Calculated properties

* (011) surface of antipolar orthorhombic (Pbca) HfO2, long axis a, bare, lowest termination found: r2SCAN+rVV10 (remark: not checked against measurements) surface energy 2.19 J/m²
* (011) crystal face of the non-centrosymmetric orthorhombic Pca2_1 polymorph of ZrO2, polar axis c, with water at a chemical potential of -1.0 eV from a free molecule's energy at 0 K, lowest termination found, mean of both sides, with H⁺ taken off on the polarization's positive face and H⁺ added on its negative one: r2SCAN+rVV10 (remark: this method missed its lab check) surface energy 1.19 J/m²